Calculated properties

Compound, Space group, Theory, net spin moment [μB/atom]
NaB6, #221, r²SCAN+rVV10, 0.0
K2HfI6, Fm-3m, r²SCAN+rVV10, 0.0
Li3MgPd4Bi2, #160, r²SCAN, 0.0
monoclinic LuOF, -, r²SCAN+rVV10, 0.0